## NP3Se4Y8 (space group R-3m)
r2SCAN results
ωp: 3.43 eV
vF,rms: 6.04 ×10⁵ m/s
ρ·λ: 26.6 ×10⁻¹⁶ Ω m²
smallest principal plasma frequency: 2.67 eV
largest intraband plasma frequency: 3.75 eV
figure of merit ρλ along the optimal transport axis: 22.5 ×10⁻¹⁶ Ω m²

## W3Mo4 (space group I4/mmm)
r2SCAN results
ωp: 7.37 eV
vF,rms: 8.37 ×10⁵ m/s
ρ·λ: 8.23 ×10⁻¹⁶ Ω m²
smallest principal plasma frequency: 7.33 eV
largest intraband plasma frequency: 7.46 eV
figure of merit ρλ along the optimal transport axis: 7.90 ×10⁻¹⁶ Ω m²

## Au2LaSiZn (space group I-4m2)
r2SCAN results
ωp: 4.77 eV
vF,rms: 6.77 ×10⁵ m/s
ρ·λ: 15.4 ×10⁻¹⁶ Ω m²
smallest principal plasma frequency: 3.93 eV
largest intraband plasma frequency: 5.14 eV
figure of merit ρλ along the optimal transport axis: 13.1 ×10⁻¹⁶ Ω m²

## Nb2SSe3 (space group P3m1)
r²SCAN+rVV10 results
ωp: 1.58 eV
vF,rms: 2.22 ×10⁵ m/s
ρ·λ: 53.8 ×10⁻¹⁶ Ω m²
smallest principal plasma frequency: 1.26 eV
largest intraband plasma frequency: 1.72 eV
figure of merit ρλ along the optimal transport axis: 46.1 ×10⁻¹⁶ Ω m²

## C3Ga3Ti4Zr2 (space group C2/c)
r2SCAN results
ωp: 3.13 eV
vF,rms: 3.74 ×10⁵ m/s
ρ·λ: 19.5 ×10⁻¹⁶ Ω m²
smallest principal plasma frequency: 1.46 eV
largest intraband plasma frequency: 3.71 eV
figure of merit ρλ along the optimal transport axis: 14.2 ×10⁻¹⁶ Ω m²

## La4Ag3In2 (space group C2/m)
r2SCAN results
ωp: 1.96 eV
vF,rms: 2.60 ×10⁵ m/s
ρ·λ: 36.9 ×10⁻¹⁶ Ω m²
smallest principal plasma frequency: 1.76 eV
largest intraband plasma frequency: 2.16 eV
figure of merit ρλ along the optimal transport axis: 32.2 ×10⁻¹⁶ Ω m²

## AsBi3Se2 (space group C2/c)
r²SCAN+rVV10 results
ωp: 6.43 eV
vF,rms: 9.32 ×10⁵ m/s
ρ·λ: 11.9 ×10⁻¹⁶ Ω m²
smallest principal plasma frequency: 4.86 eV
largest intraband plasma frequency: 7.24 eV
figure of merit ρλ along the optimal transport axis: 9.59 ×10⁻¹⁶ Ω m²

## GeHf3P2 (space group Immm)
r2SCAN results
ωp: 5.30 eV
vF,rms: 7.51 ×10⁵ m/s
ρ·λ: 13.7 ×10⁻¹⁶ Ω m²
smallest principal plasma frequency: 4.67 eV
largest intraband plasma frequency: 5.89 eV
figure of merit ρλ along the optimal transport axis: 11.8 ×10⁻¹⁶ Ω m²

## IrLa2Pd (space group Amm2)
r2SCAN results
ωp: 4.42 eV
vF,rms: 5.87 ×10⁵ m/s
ρ·λ: 15.2 ×10⁻¹⁶ Ω m²
smallest principal plasma frequency: 3.97 eV
largest intraband plasma frequency: 4.67 eV
figure of merit ρλ along the optimal transport axis: 13.6 ×10⁻¹⁶ Ω m²

## Au4Li15 (space group I-43d)
r2SCAN results
ωp: 3.19 eV
vF,rms: 4.60 ×10⁵ m/s
ρ·λ: 24.0 ×10⁻¹⁶ Ω m²

## PbNb5Se8 (space group C2/m)
r2SCAN results
ωp: 1.82 eV
vF,rms: 2.85 ×10⁵ m/s
ρ·λ: 48.2 ×10⁻¹⁶ Ω m²
smallest principal plasma frequency: 0.86 eV
largest intraband plasma frequency: 2.67 eV
figure of merit ρλ along the optimal transport axis: 23.6 ×10⁻¹⁶ Ω m²

## As4La2PtRh3 (space group P-4m2)
r2SCAN results
ωp: 3.18 eV
vF,rms: 3.66 ×10⁵ m/s
ρ·λ: 19.9 ×10⁻¹⁶ Ω m²
smallest principal plasma frequency: 2.06 eV
largest intraband plasma frequency: 3.61 eV
figure of merit ρλ along the optimal transport axis: 15.6 ×10⁻¹⁶ Ω m²

## La2Ir2Al (space group Cmce)
r2SCAN results
ωp: 3.20 eV
vF,rms: 3.32 ×10⁵ m/s
ρ·λ: 17.3 ×10⁻¹⁶ Ω m²
smallest principal plasma frequency: 2.72 eV
largest intraband plasma frequency: 3.81 eV
figure of merit ρλ along the optimal transport axis: 13.1 ×10⁻¹⁶ Ω m²

## ScYZn4 (space group F-43m)
r2SCAN results
ωp: 4.16 eV
vF,rms: 4.25 ×10⁵ m/s
ρ·λ: 13.0 ×10⁻¹⁶ Ω m²

## Al2La6Pd (space group P-62m)
r2SCAN results
ωp: 2.05 eV
vF,rms: 2.09 ×10⁵ m/s
ρ·λ: 27.0 ×10⁻¹⁶ Ω m²
smallest principal plasma frequency: 1.40 eV
largest intraband plasma frequency: 2.94 eV
figure of merit ρλ along the optimal transport axis: 14.2 ×10⁻¹⁶ Ω m²

## AuGeV6 (space group Pm-3)
r2SCAN results
ωp: 1.85 eV
vF,rms: 1.25 ×10⁵ m/s
ρ·λ: 19.2 ×10⁻¹⁶ Ω m²

## AgGa5 (space group Cmmm)
r2SCAN results
ωp: 9.91 eV
vF,rms: 13.9 ×10⁵ m/s
ρ·λ: 7.23 ×10⁻¹⁶ Ω m²
smallest principal plasma frequency: 9.54 eV
largest intraband plasma frequency: 10.16 eV
figure of merit ρλ along the optimal transport axis: 6.86 ×10⁻¹⁶ Ω m²

## Al4GaNi15 (space group P4/mmm)
r2SCAN results
ωp: 3.99 eV
vF,rms: 3.69 ×10⁵ m/s
ρ·λ: 12.8 ×10⁻¹⁶ Ω m²
smallest principal plasma frequency: 3.71 eV
largest intraband plasma frequency: 4.12 eV
figure of merit ρλ along the optimal transport axis: 12.1 ×10⁻¹⁶ Ω m²

## MoNiPtRh (space group I-4m2)
r2SCAN results
ωp: 5.14 eV
vF,rms: 4.40 ×10⁵ m/s
ρ·λ: 8.78 ×10⁻¹⁶ Ω m²
smallest principal plasma frequency: 5.04 eV
largest intraband plasma frequency: 5.19 eV
figure of merit ρλ along the optimal transport axis: 8.42 ×10⁻¹⁶ Ω m²

## CoCuNi2 (space group P4/mmm)
r2SCAN results
ωp: 6.72 eV
vF,rms: 4.97 ×10⁵ m/s
ρ·λ: 6.87 ×10⁻¹⁶ Ω m²
smallest principal plasma frequency: 6.59 eV
largest intraband plasma frequency: 6.78 eV
figure of merit ρλ along the optimal transport axis: 6.45 ×10⁻¹⁶ Ω m²

## LaPd5Sn2 (space group Immm)
r2SCAN results
ωp: 4.08 eV
vF,rms: 4.97 ×10⁵ m/s
ρ·λ: 16.7 ×10⁻¹⁶ Ω m²
smallest principal plasma frequency: 3.23 eV
largest intraband plasma frequency: 5.04 eV
figure of merit ρλ along the optimal transport axis: 11.3 ×10⁻¹⁶ Ω m²

## AsBa2Se4 (space group P2_1/m)
r²SCAN+rVV10 results
ωp: 1.40 eV
vF,rms: 2.52 ×10⁵ m/s
ρ·λ: 67.9 ×10⁻¹⁶ Ω m²
smallest principal plasma frequency: 0.53 eV
largest intraband plasma frequency: 1.75 eV
figure of merit ρλ along the optimal transport axis: 44.3 ×10⁻¹⁶ Ω m²

## CaGe2Ru2 (space group Fddd)
r2SCAN results
ωp: 1.50 eV
vF,rms: 2.85 ×10⁵ m/s
ρ·λ: 70.5 ×10⁻¹⁶ Ω m²
smallest principal plasma frequency: 1.06 eV
largest intraband plasma frequency: 2.00 eV
figure of merit ρλ along the optimal transport axis: 41.3 ×10⁻¹⁶ Ω m²

## La6RhSe5 (space group C2/m)
r²SCAN+rVV10 results
ωp: 1.85 eV
vF,rms: 2.36 ×10⁵ m/s
ρ·λ: 36.1 ×10⁻¹⁶ Ω m²
smallest principal plasma frequency: 1.74 eV
largest intraband plasma frequency: 1.92 eV
figure of merit ρλ along the optimal transport axis: 34.3 ×10⁻¹⁶ Ω m²